DFT results

| Compound | Symmetry | System | Theory | Remark | ⁶⁹Ga principal hyperfine coupling constant (smallest in magnitude) [MHz] | Middle principal value of A(⁶⁹Ga) by magnitude [MHz] | Principal value of A(⁶⁹Ga) with the greatest magnitude [MHz] |
|---|---|---|---|---|---|---|---|
| GaN | - | S-Li pair (S(N)–Li(Ga)), charge 0, spin 1/2, about Cs symmetry, nucleus: Ga with 4 N at 1.94 to 1.95 Å, 3.52 Å from the atom with the most spin | HSE06 hybrid DFT | the isotropic part lacks core polarization | -8.60 | -9.85 | -10.1 |
| monoclinic Ga2O3 | - | Zn-F pair (Zn(Ga)–F(O)), charge +1, spin 1/2, on the Ga site with 4 O at a mean 1.84 Å and the O site with 3 Ga at a mean 1.91 Å, about C1 symmetry, nucleus: Ga with 4 O at 1.82 to 1.88 Å, 3.28 Å from the atom with the most spin | HSE06 hybrid DFT | the isotropic part lacks core polarization | -30.7 | -31.7 | -32.6 |
| GaP | - | substitutional Ti impurity at the Ga site (Ti(Ga)), charge -1, spin 1, about Td symmetry, nucleus: Ga with 4 P at 2.33 to 2.37 Å, 3.87 Å from the atom with the most spin, mean of 12 alike | HSE06 hybrid DFT | the isotropic part lacks core polarization | 58.5 | 58.5 | 62.8 |
| zinc-blende GaAs | F-43m | vanadium (V, which isn't a vacancy) on Ga's site, charge 0, spin 1, about Td symmetry, nucleus: Ga with 4 As at 2.45 to 2.46 Å, 4.02 Å from the atom with the most spin, mean of 12 alike | HSE06 hybrid DFT | the isotropic part lacks core polarization | 22.8 | 22.9 | 25.5 |